Simulation summary

[PET-MAD-S 1.6 (machine-learned potential)] ScAgCrWO8 in #119: enthalpy of mixing ΔH_mix from the I-4m2 end members ScAgCr2O8 and ScAgW2O8 = 33.39 meV atom⁻¹